DFT results

Task: estimate the LDA result for a (100) film of BaAg2Ge2 (about 9 Å thick, with Cu for the outermost Ag).
Answer: electronic density of states near the Fermi level (within about 0.2 eV) 0.444 states/eV per atom

Q: What does HISS give for the (010) surface of Y6Bi5Te (space group C2/m) (19.8 Å film) (remark: doubtful: it includes the strain energy of another functional's geometry)?
A: The surface energy γ is 1.12 J m-2.

Task: estimate the LAK result for Cs2MgCrH6 (space group P-3m1).
Answer: net spin moment 0.20 μB per atom

Q: What does r²SCAN+rVV10 give for theta-Al2O3 (remark: doubtful: it includes the strain energy of another functional's geometry)?
A: The heat of formation is -3.40 eV atom⁻¹.
As measured, Al2O3 (corundum, R-3c) has a formation enthalpy of -1675.7 kJ/mol (single crystal, 298.15 K, combustion calorimetry).

Q: What does r²SCAN+D4 give for CsK2I2Br (space group Cmmm)?
A: The heat of formation is -1.92 eV atom⁻¹.

Task: estimate the HISS result for neutral Bi_Te in Y4GeBi2Te (space group No. 10) (cell size N_atoms = 32).
Answer: electronic density of states near the Fermi level (within about 0.4 eV) 0.140 states/eV per atom

Q: What does HISS give for MoPt2SiGe2 (space group No. 26)?
A: The electronic density of states near the Fermi level (within about 0.4 eV) is 0.169 states/eV per atom.

Q: What does WC give for SrCuRhSb2 (space group No. 129)?
A: The electronic density of states near the Fermi level (within about 0.2 eV) is 0.452 states/eV per atom.